When aqueous [Y(C3H3O4)(H2O)7]²⁺ (square antiprismatic, singlet, ligand bound by 1 carboxyl O, protonated at carboxyl O; ligand, in any protonation state: malonate) is calculated with B3LYP-D4/C-PCM with no outer waters, the Y–O(carboxyl) bond length is 2.306 Å, the shortest Y–OH2 bond length is 2.386 Å and the maximum Y–O(water) bond length is 2.426 Å.